First-principles data

We ran DFT-LDA on AgCu$_{2}$Sr$_{3}$As$_{3}$ (#155) (remark: doubtful: it includes the strain energy of another functional's geometry) and found that its energy of mixing ΔE$_{mix}$ (reference states: SrCuAs and SrAgAs, both in space group P$\bar{6}$m2) is 0.400 meV per atom.